Calculated properties

CuGaW2O6 in R3; PBEsol+DMFT; largest screened d-shell local moment in the paramagnetic phase: 0.005 μB; maximum instantaneous local moment of a d shell: 0.216 μB; mass enhancement m*/m: 1.000
Ni2PtPd in P4/mmm; PBEsol+DMFT; largest screened d-shell local moment in the paramagnetic phase: 0.442 μB; maximum instantaneous local moment of a d shell: 1.065 μB; mass enhancement m*/m: 1.975